Simulation summary

h-BN in P63/mmc, pair made of a C atom occupying a B lattice site and a Be atom occupying a B lattice site, at the measured lattice, charge -1, spin 1/2, about Cs symmetry, nucleus: B with 3 N at 1.41 to 1.48 Å, 2.47 Å from the atom with the most spin; HSE06 (remark: in a test radical the isotropic part was over 25% off the all-electron value); isotropic ¹¹B hyperfine coupling constant: 5.36 MHz; dipolar hyperfine coupling T of ¹¹B (A∥ = a_iso + 2T): 5.49 MHz